Computed values

With r²SCAN+rVV10, we obtain for the reaction O-H* + MoO2Cl2 → O-MoO2Cl* + HCl at a full inhibitor layer of 3-hexyne (bound by hexyne + H* → C6H11*; 2.7 per nm²), less one molecule per cell, on a-WO₃ surface (4.1 OH nm⁻²) representing the native oxide of tungsten (1.46 nm² cell) (remark: not checked against measurements; one patch of a glass that a learned potential made) a ΔE_rxn (separated reactants → adsorbed products) of -0.19 eV and a reaction energy to the fully separated products, referenced to the separated reactants of 0.17 eV.

With rev-vdW-DF2//r²SCAN+rVV10, we obtain for the reaction [C6H13F3NSi]* + Hf(NMe2)4 → NMe2* + [C6H13F3NSi]Hf(NMe2)3* (Hf(NMe2)4 = tetrakis(dimethylamido)hafnium) at a full inhibitor layer of (dimethylamino)dimethyl(3,3,3-trifluoropropyl)silane (bound by SiMe2(C2H4CF3)(NMe2) → SiC6H13NF3* + CH3*; 1.3 per nm²) on bare tungsten(110) (1.48 nm² cell) (remark: not checked against measurements; other bonds change too; the reference layer relaxed to a lower form) a ΔE_rxn (separated reactants → adsorbed products) of -0.28 eV.